Simulation summary

We ran r²SCAN+rVV10 on KLuSe2 in R-3m and found that its largest Brillouin figure n⁷p²/ρv is 277.6 10⁻⁹ m² s/kg, its change of the mean refractive index with pressure is 14.24 10⁻³ per GPa, its largest stress-optic coefficient is 9.3 per TPa and its largest acousto-optic figure of merit for longitudinal sound is 9.05 10⁻¹⁵ s³/kg.
When RbLuTe<sub>2</sub> in R-3m, rhombohedral is calculated with r²SCAN+rVV10, the largest Brillouin figure n⁷p²/ρv is 495.4 10⁻⁹ m² s/kg, the change of the mean refractive index with pressure is 24.89 10⁻³ per GPa, the largest stress-optic coefficient is 11.6 per TPa and the largest acousto-optic figure of merit for longitudinal sound is 22.37 10⁻¹⁵ s³/kg.